DFT results

Cs2H2Pd (space group Pnnm, #58), neutral Cs vacancy (V(Cs)), supercell size: 30 atoms, reference: pure elements / mBEEF (remark: doubtful: it includes the strain energy of another functional's geometry) / defect formation enthalpy ΔH_f: 2.40 eV
Mg2SiZn (space group Amm2, #38) / PBEsol (remark: without LO-TO splitting) / ω_max(Γ): 324 cm-1